Calculated properties

[DFT (r2SCAN)] Pd4GaAl3 (R-3m): volume = 14.2 Å³ per atom
[DFT (r2SCAN)] BCo14La2 (P42/mnm): volume = 13.1 Å³ per atom